formula	space group	theory	result
RhMo₃O₁₂	P1, triclinic	r2SCAN+U	net moment 0.0 μB/atom
MgB₂O₄ (magnesium metaborate)	Pccn, orthorhombic	diffusion Monte Carlo on cohesion (with LDA's fixed nodes, against r2SCAN)	correction by diffusion Monte Carlo to the cohesive energy -0.04 eV per atom